Q: What does DFT-r2SCAN give for monoclinic Tl2ZnB2O5 (C2)?
A: The density is 5.88 g/cm³, the energy above competing phases is 35 meV/atom and the cohesive energy is 5.09 eV/atom.

Q: What does RPBE give for the (110) surface of MgNiIrIn (F-43m)?
A: The adsorption energy of N by RPBE is -0.18 eV, the adsorption energy of O by RPBE is 0.13 eV and the adsorption energy of N less that of O by RPBE is -0.31 eV.

Task: estimate the r²SCAN+U result for CuCrO4 (Cmcm).
Answer: volume 11.6 Å³ per atom

Task: estimate the DFT-r2SCAN result for orthorhombic CaHf3N5 (Cmcm).
Answer: bulk modulus 184 GPa